Calculated properties

Crystal; Symmetry; Case; Theory; Result
InPd3Nb12; Pmmm; neutral Nb vacancy (VNb) (site 4 of 5), 32 atoms per supercell, pure elements as reference; r²SCAN; defect formation energy 2.4 eV
VNb2HfO8; Cmmm; N substituting for O (N_O) (next to 1 Hf and 2 Nb), sublattice concentration 1/16; r²SCAN+rVV10; "density of states within about 0.4 eV of the Fermi level 0.216 states/eV per atom; spin polarisation near the Fermi level 77.91 %; net spin moment of the cell 4.992 μB; largest spin moment on one atom 1.846 μB"
Sr2TiTaO6; Fm-3m; neutral Ti-on-Ta antisite, 40-atom cell; EV93; density of states within about 0.4 eV of the Fermi level 0.208 states/eV per atom
Ti8Si; I4/mmm; (100) facet, film 12.9 angstroms in thickness; HSE; calculated band gap 0.0 eV
SnGaMgN3; Cc; neutral Mg on the Sn site (MgSn), 36-atom supercell; r²SCANh; "calculated widest gap near the Fermi level 1.238 eV; calculated gap between filled and empty levels 0.811 eV; net spin moment of the cell 2 μB; largest spin moment on one atom 0.650 μB"
ZnCu2GeSTe3; Cm; Au substituting for Zn (AuZn), sublattice concentration 1/4; HSE; density of states within about 0.4 eV of the Fermi level 0.214 states/eV per atom
InFe7N2; Fm-3m; Ga substituting for In (GaIn), sublattice concentration 1/4; SOGGA; "density of states within about 0.4 eV of the Fermi level 1.082 states/eV per atom; spin polarisation near the Fermi level -48.54 %; net spin moment of the cell 60.48 μB; largest spin moment on one atom 2.991 μB"
CuAg2Co2; C2/m; (001) facet, film 5.5 angstroms in thickness; GGA-PBEsol; "mean distance to the nearest neighbour 2.454 Å; distance between the film's outermost nuclei 4.294 Å; shortest distance between two atoms 2.281 Å"
Sn3PtIr2La3; P-62m; -; HSE; density of states within about 0.2 eV of the Fermi level 0.385 states/eV per atom
L12 Cu3Ag; -; (111) facet, film 8.6 angstroms in thickness; r²SCAN; work function 4.7 eV
InHfSe2; R3m; -; SevenNet-l3i5 (machine-learned potential); energy of formation -0.9 eV per atom
ZnMgCd6S6Se2; Fmm2; -; GGA-PBEsol; "hole mass (harmonic mean over directions) 0.315 m_e; energy of mixing from Cd3ZnS3Se and Cd3MgS3Se in the Pmm2 structure -0.740 meV/atom"
SeS7; P1; -; DFT-LDA; calculated band gap 1.5 eV
ZrSc2N2; R-3m; (11-20) facet, film 11.2 angstroms in thickness; HSEsol; density of states within about 0.2 eV of the Fermi level 0.390 states/eV per atom
Sc2SbTe; P4/mmm; (110) surface, 14.5 Å film; r²SCAN; surface energy 0.5 J/m²
Zn6S2SeTe3; Cm; -; PET-OMat-S (machine-learned potential); "shear modulus (Hill average) 25.62 GPa; Young's modulus (Hill average) 65.73 GPa; highest zone-centre vibration of the computed cell 280.6 cm⁻¹; Poisson's ratio (Hill average) 0.283; longitudinal speed of sound in a polycrystal 4.099 km/s; transverse speed of sound in a polycrystal 2.256 km/s"